First-principles data

We ran r2SCAN+D4 on ordered SbTe$_{0.5}$S$_{2.5}$(110) [Cmcm, orthorhombic] (remark: perhaps lowered by a distortion) and found that its γ$_{surf}$ is 0.12 J m-2.